First-principles data

According to DFT (r2SCAN), Ag₆SrO₄ (Pnna, orthorhombic) (at 300 K) has an a-axis phonon thermal conductivity κph of 0.61 W/(m K), a κL along b of 0.65 W/(m K) and a c-axis lattice thermal conductivity of 0.70 W/(m K).
According to DFT (r2SCAN), Ba3LaRhO6 (R-3c) (at 600 K) has a κL of 2.3 W/(m K), a κL (isotopically pure) of 2.3 W/(m K), a lattice thermal conductivity κL for 100 nm grains of 2.0 W/(m K), a lattice contribution to the thermal diffusivity of 0.99 mm²/s, an isochoric heat capacity per unit volume of 2.37 MJ/(m³ K) and a heat-capacity-weighted phonon–phonon linewidth in per cent of frequency of 4.7.
At the DFT (r2SCAN) level, ordered AlAs₀.₅P₀.₅ (I4̄2d, tetragonal) (at 600 K) shows a κL of 19 W/(m K), a κL (isotopically pure) of 19 W/(m K), a lattice thermal conductivity κL for 100 nm grains of 8.5 W/(m K), a lattice contribution to the thermal diffusivity of 11 mm²/s, an isochoric heat capacity per unit volume of 1.83 MJ/(m³ K) and a heat-capacity-weighted phonon–phonon linewidth in per cent of frequency of 0.89.
According to DFT (r2SCAN), YOF (P2₁/c, monoclinic) (at 300 K) has an a-axis phonon thermal conductivity κph of 5.6 W/(m K), a κL along b of 7.0 W/(m K) and a c-axis lattice thermal conductivity of 9.3 W/(m K).
At the r2SCAN+U level, Ir₂NiF₉ (P321, trigonal) (at 300 K) shows a κL of 4.0 W/(m K), a κL (isotopically pure) of 4.0 W/(m K), a lattice thermal conductivity κL for 100 nm grains of 3.1 W/(m K), a lattice contribution to the thermal diffusivity of 1.5 mm²/s, an isochoric heat capacity per unit volume of 2.67 MJ/(m³ K) and a heat-capacity-weighted phonon–phonon linewidth in per cent of frequency of 4.3.
At the DFT (r2SCAN) level, Pd₃Na₂O₄ (Immm, orthorhombic) (at 300 K) shows an a-axis phonon thermal conductivity κph of 32 W/(m K), a κL along b of 22 W/(m K) and a c-axis lattice thermal conductivity of 5.1 W/(m K).
At the r2SCAN+rVV10 level, ScK₃P₂ (Ibam, orthorhombic) (at 600 K) shows an a-axis phonon thermal conductivity κph of 0.63 W/(m K), a κL along b of 0.70 W/(m K) and a c-axis lattice thermal conductivity of 1.0 W/(m K).
According to DFT (r2SCAN), TiGe2O6 (C2/c) (at 300 K) has a κL of 3.3 W/(m K), a κL (isotopically pure) of 3.3 W/(m K), a lattice thermal conductivity κL for 100 nm grains of 2.8 W/(m K), a lattice contribution to the thermal diffusivity of 1.5 mm²/s, an isochoric heat capacity per unit volume of 2.28 MJ/(m³ K) and a heat-capacity-weighted phonon–phonon linewidth in per cent of frequency of 2.7.
According to DFT (r2SCAN), Ga₃Sr₃Ge₂SbO₁₄ (P321, trigonal) (at 600 K) has an a-axis phonon thermal conductivity κph of 1.1 W/(m K), a κL along b of 1.1 W/(m K) and a c-axis lattice thermal conductivity of 1.4 W/(m K).
According to r2SCAN+rVV10, ThSc₃Rb₃Te₈ (R3̄m, rhombohedral) (at 300 K) has a κL of 1.5 W/(m K), a κL (isotopically pure) of 1.5 W/(m K), a lattice thermal conductivity κL for 100 nm grains of 1.2 W/(m K), a lattice contribution to the thermal diffusivity of 1.3 mm²/s, an isochoric heat capacity per unit volume of 1.11 MJ/(m³ K) and a heat-capacity-weighted phonon–phonon linewidth in per cent of frequency of 2.1.
At the r2SCAN+U level, Mn₃SiS₂F₆ (C2, monoclinic) (at 300 K) shows a κL of 1.3 W/(m K), a κL (isotopically pure) of 1.3 W/(m K), a lattice thermal conductivity κL for 100 nm grains of 1.2 W/(m K), a lattice contribution to the thermal diffusivity of 0.55 mm²/s, an isochoric heat capacity per unit volume of 2.38 MJ/(m³ K) and a heat-capacity-weighted phonon–phonon linewidth in per cent of frequency of 4.2.
According to DFT (r2SCAN), Ca2TeF2 (I4/mmm) (at 600 K) has a κL of 1.9 W/(m K), a κL (isotopically pure) of 1.9 W/(m K), a lattice thermal conductivity κL for 100 nm grains of 1.6 W/(m K), a lattice contribution to the thermal diffusivity of 0.93 mm²/s, an isochoric heat capacity per unit volume of 2.08 MJ/(m³ K) and a heat-capacity-weighted phonon–phonon linewidth in per cent of frequency of 6.1.
According to r2SCAN+U, Na2MnSiO4 (Pc) (at 600 K) has a κL of 2.4 W/(m K), a κL (isotopically pure) of 2.4 W/(m K), a lattice thermal conductivity κL for 100 nm grains of 2.0 W/(m K), a lattice contribution to the thermal diffusivity of 0.85 mm²/s, an isochoric heat capacity per unit volume of 2.89 MJ/(m³ K) and a heat-capacity-weighted phonon–phonon linewidth in per cent of frequency of 6.2.
At the DFT (r2SCAN) level, RhY₂SbO₇ (Imma, orthorhombic) (at 300 K) shows an a-axis phonon thermal conductivity κph of 7.5 W/(m K), a κL along b of 8.7 W/(m K) and a c-axis lattice thermal conductivity of 8.1 W/(m K).
At the DFT (r2SCAN) level, InLa₅S₈ (I4̄, tetragonal) (at 300 K) shows an a-axis phonon thermal conductivity κph of 1.1 W/(m K), a κL along b of 1.1 W/(m K) and a c-axis lattice thermal conductivity of 1.2 W/(m K).
At the DFT (r2SCAN) level, MnLa₆Ge₂S₁₄ (P3, trigonal) (at 300 K) shows an a-axis phonon thermal conductivity κph of 1.7 W/(m K), a κL along b of 1.7 W/(m K) and a c-axis lattice thermal conductivity of 2.2 W/(m K).